First-principles data

Compound, Space group, System, Theory, Remark, Result
Sc3IrO6, R-3, interstitial F, the study of a defect in HSE06 (with r2SCAN's lattice and size correction), -, "EA − E_VBM of the defect (HSE06) 0.64 eV; deepest defect energy level above the VBM or below the CBM, whichever is closer (DFT-HSE06) 0.64 eV"
AgCdGaTe3, I-42d, Zn_Ga, the study of a defect in HSE06 (with r2SCAN's lattice and size correction), -, "EA − E_VBM of the defect (HSE06) 0.05 eV; deepest defect energy level above the VBM or below the CBM, whichever is closer (DFT-HSE06) 0.05 eV"
CuAsSe, Pbcn, As_i, the study of a defect in HSE06 (with r2SCAN's lattice and size correction), -, "EA − E_VBM of the defect (HSE06) 0.39 eV; deepest defect energy level above the VBM or below the CBM, whichever is closer (DFT-HSE06) 0.25 eV"
ErBiO3, R3c, Zr on Er's site, the study of a defect in HSE06 (with r2SCAN's lattice and size correction), 4f levels left out, "EA − E_VBM of the defect (HSE06) 3.52 eV; deepest defect energy level above the VBM or below the CBM, whichever is closer (DFT-HSE06) 0.89 eV; dopant donor ionisation energy from the conduction-band edge calculated with HSE06 0.89 eV"
Sc2TiO5, Cmc2_1, V_Sc, the study of a defect in HSE06 (with r2SCAN's lattice and size correction), -, "EA − E_VBM of the defect (HSE06) 2.23 eV; deepest defect energy level above the VBM or below the CBM, whichever is closer (DFT-HSE06) 2.23 eV"
SbAsSe3, Pnma, V_Se, the study of a defect in HSE06 (with r2SCAN+rVV10's lattice and size correction), -, EA − E_VBM of the defect (HSE06) 0.81 eV; ΔE between deepest V_anion level and nearest band edge (HSE06) 0.30 eV; depth of the defect donor level from the conduction band edge (HSE06 hybrid functional) 0.30 eV
BaTm2Te4, Pnma, K_Ba, a hydrogen-like model (on r2SCAN's band mass), a hydrogen-like estimate; 4f levels left out, "EA − E_VBM of the defect (HSE06) 0.03 eV; deepest defect energy level above the VBM or below the CBM, whichever is closer (DFT-HSE06) 0.03 eV"
NdSb3Se6, P2_1/m, Na_Sb, the study of a defect in HSE06 (with r2SCAN+rVV10's lattice and size correction), 4f levels left out, "EA − E_VBM of the defect (HSE06) 0.08 eV; deepest defect energy level above the VBM or below the CBM, whichever is closer (DFT-HSE06) 0.08 eV"